Computed values

With r2SCAN, we obtain for NbIrIn [P-62m] a cell volume per atom of 17.2 Å³/atom.
With r2SCAN, we obtain for Nb2GaInO8 [P2, #3] a cell volume per atom of 11.4 Å³/atom.
Calculations on Ga2YLa [I4/mmm, #139] with PBEsol yield a cell volume per atom of 23.7 Å³/atom.
With HSE06, we obtain for Sc2Ag3 [I4/mmm] a cell volume per atom of 19.4 Å³/atom.
With r2SCAN, we obtain for Ni2PtCo3Fe2 [Cmmm, #65] a cell volume per atom of 11.7 Å³/atom.
With r2SCAN, we obtain for KRbTeBr4I2 [Cm, #8] a cell volume per atom of 38.7 Å³/atom.
Calculations on Rh2W3MoTi6 [I4mm, #107] with r2SCAN yield a cell volume per atom of 15.5 Å³/atom.
With PBEsol, we obtain for CaCuO2 [Cmmm] a cell volume per atom of 11.8 Å³/atom.
Calculations on WYN3 [Cmcm, #63] with PBEsol yield a cell volume per atom of 13.3 Å³/atom.
With PET-OMat-S (machine-learned potential), we obtain for Hf2VGe2 [P4/mbm] a cell volume per atom of 17.4 Å³/atom.
With r2SCAN+D3(BJ), we obtain for Ti2ZrHfS4Se4 [C2/m, #12] a cell volume per atom of 22.1 Å³/atom.
With rVV10, we obtain for TaSn3SSe7 [Pm] a cell volume per atom of 26.4 Å³/atom.
With r2SCAN, we obtain for Fe4Pt2Pd3 [C2/m] a cell volume per atom of 14.0 Å³/atom.
With PET-OMat-S (machine-learned potential), we obtain for Zn2Mg4Ba3Sb6 [P31m, #157] a cell volume per atom of 32.1 Å³/atom.
Calculations on GaAl2Zn3Au6Sr3 [F222, #22] with PBEsol yield a cell volume per atom of 21.0 Å³/atom.
With PET-OMat-S (machine-learned potential), we obtain for Zn6Ag2Mg [C2/m, #12] (remark: doubtful: it relaxed to a cell whose proportions differ from the given one's by over 8%) a cell volume per atom of 16.1 Å³/atom.